First-principles data

| formula | space group | case | functional | remark | result |
|---|---|---|---|---|---|
| α-quartz SiO2 | P3221 | complex of a Zr atom occupying a Si lattice site and a Li interstitial defect (Zr(Si)–Li(i)), M_tot = 1 μ_B at q = 0, M_tot = 0 μ_B at q = -1 | r2SCAN meta-GGA | from an extrapolated curve; such values missed their lab check | relaxation energy (charge -1, from the geometry of charge 0) 2.47 eV |
| wurtzite AlN | P63mc | Os on Al's site, net spin 2 μB at charge -1 and 3 μB at charge -2 | HSE06 hybrid DFT | a lower electronic state was found; such values missed their lab check | relaxation energy (charge -1, from the geometry of charge -2) 1.01 eV; relaxation energy (charge -2, from the geometry of charge -1) 1.35 eV |